At the r2SCAN level, monoclinic Sc2Hf2N3 in #12 shows an elastic constant C44 of 141 GPa, an elastic constant C55 of 116 GPa, an elastic constant C66 of 104 GPa, an elastic constant C15 of 49.8 GPa, an elastic constant C25 of -6.8 GPa and an elastic constant C35 of 8.5 GPa.
According to r2SCAN, hexagonal Mg3TcH7 in #194 has an elastic constant C11 of 121 GPa, an elastic constant C12 of 25.2 GPa, an elastic constant C13 of 33.3 GPa, an elastic constant C33 of 187 GPa and an elastic constant C44 of 43.6 GPa.
At the r2SCAN level, orthorhombic Ca2Ni2Ge in #43 shows an elastic constant C11 of 101 GPa, an elastic constant C12 of 62.6 GPa, an elastic constant C13 of 40.8 GPa, an elastic constant C22 of 115 GPa, an elastic constant C23 of 44.8 GPa and an elastic constant C33 of 102 GPa.
At the r2SCAN level, tetragonal YIrP in #109 shows an elastic constant C11 of 200 GPa, an elastic constant C12 of 108 GPa, an elastic constant C13 of 142 GPa, an elastic constant C33 of 260 GPa, an elastic constant C44 of 52.0 GPa and an elastic constant C66 of 63.4 GPa.
At the r2SCAN+U level, orthorhombic MnTa2O6 in #60 shows an elastic constant C44 of 82.4 GPa, an elastic constant C55 of 83.5 GPa and an elastic constant C66 of 66.0 GPa.
According to r2SCAN+U+rVV10, triclinic Mn5O9F in #1 has an elastic constant C45 of 13.0 GPa, an elastic constant C46 of 34.1 GPa and an elastic constant C56 of 5.9 GPa.
At the r2SCAN level, tetragonal La2Ag4Ga3Al in #115 shows an elastic constant C11 of 122 GPa, an elastic constant C12 of 49.0 GPa, an elastic constant C13 of 75.8 GPa, an elastic constant C33 of 103 GPa, an elastic constant C44 of 39.7 GPa and an elastic constant C66 of 25.5 GPa.
According to r2SCAN+U, MnP2O7 in P-1 has an elastic constant C24 of 0.7 GPa, an elastic constant C25 of 23.3 GPa, an elastic constant C26 of -11.9 GPa, an elastic constant C34 of 9.3 GPa, an elastic constant C35 of -9.3 GPa and an elastic constant C36 of -25.6 GPa.
According to r2SCAN, monoclinic SrAgCuSe2 in #12 (remark: elastically unstable) has an elastic constant C11 of 58.1 GPa, an elastic constant C12 of 18.8 GPa, an elastic constant C13 of 34.8 GPa, an elastic constant C22 of 116 GPa, an elastic constant C23 of 51.8 GPa and an elastic constant C33 of 75.0 GPa.
According to r2SCAN+U+rVV10, triclinic NiOF3 in #2 has an elastic constant C11 of 37.0 GPa, an elastic constant C12 of 18.0 GPa, an elastic constant C13 of 20.2 GPa, an elastic constant C22 of 124 GPa, an elastic constant C23 of 20.9 GPa and an elastic constant C33 of 36.2 GPa.
At the r2SCAN level, triclinic Sr3Ca2(PO4)3F in #1 shows an elastic constant C24 of 1.8 GPa, an elastic constant C25 of 0.8 GPa, an elastic constant C26 of -1.2 GPa, an elastic constant C34 of 0.7 GPa, an elastic constant C35 of -1.3 GPa and an elastic constant C36 of 0.6 GPa.
According to r2SCAN, YNi2Si in Pnma has an elastic constant C11 of 210 GPa, an elastic constant C12 of 105 GPa, an elastic constant C13 of 100 GPa, an elastic constant C22 of 236 GPa, an elastic constant C23 of 95.7 GPa and an elastic constant C33 of 200 GPa.